First-principles data

PET-OMat-S (machine-learned potential) predicts that Ni6MnTa (space group P4/mmm, tetragonal) has a formation energy of -0.25 eV per atom.
BEEF-vdW gives Cu4NiS5 (space group I-4, tetragonal) a formation energy of -0.25 eV per atom.